Task: estimate the PET-OMat-S (machine-learned potential) result for C substituting for Be in zinc blende beryllium sulphide (substitution level 1/27).
Answer: substitution energy 6.99 eV

Task: estimate the vdW-DF-cx result for Pd substituting for Co in B2 CoGa in Pm-3m (1 in 16) (remark: doubtful: it includes the strain energy of another functional's geometry).
Answer: substitution energy 0.06 eV

Q: What does DFT-HSE06 give for Te substituting for As (6-fold site) in arsenic selenide in C2/m (substitution level 1/12) (remark: doubtful: it includes the strain energy of another functional's geometry)?
A: The substitution energy is 1.16 eV.

Task: estimate the DFT-r2SCAN result for Y substituting for La (site 1 of 3) in La5Ru2Ga in Fmmm (1 in 20).
Answer: substitution energy -0.05 eV

Q: What does DFT-HSE06 give for Ag substituting for Zn in zinc-blende ZnSe in F-43m (1 in 16)?
A: The substitution energy is 2.55 eV.

Q: What does DFT (LDA) give for Pb substituting for Al in Al2 Y3 Zn9 in C2/m (substitution level 1/4) (remark: doubtful: it includes the strain energy of another functional's geometry)?
A: The substitution energy is 0.86 eV.

Task: estimate the SevenNet-0 (machine-learned potential) result for Bi substituting for Te in Br4 I2 K2 Te1 in I4/m (substitution level 1/4).
Answer: substitution energy -1.06 eV

Task: estimate the PET-OMat-S (machine-learned potential) result for Ge substituting for Sn in Ca2 Pt2 Sn1 in C2/m (substitution level 1/6).
Answer: substitution energy 0.04 eV